Simulation summary

[r2SCAN] orthorhombic B1 F1 Mg2 O3 (Pnma, #62): Frohlich coupling (hole) = 12, Frohlich coupling (electron) = 2.3
[r2SCAN] monoclinic Al7 N8 Y1 (Cm, #8): Frohlich coupling (hole) = 3.1, Frohlich coupling (electron) = 0.69